Simulation summary

| Formula | Symmetry | System | Theory | Remark | Specific surface energy [J m⁻²] |
|---|---|---|---|---|---|
| Cd3Os4Si3 | C2/m | (100) surface, 7.0 Å film | PET-MAD-S 1.6 (machine-learned potential) | - | 1.32 |
| Pb3SeTe2 | P-3m1 | (10-10) surface, 7.9 Å film | PET-OMat-S (machine-learned potential) | - | 0.30 |
| Bi2Mg2Eu | P-3m1 | (0001) surface, 7.6 Å film | r2SCAN+D4 | doubtful: it includes the strain energy of another functional's geometry | 0.61 |
| Li4NH | I41/a | (001) surface, 12.3 Å film | r2SCAN meta-GGA | - | 0.90 |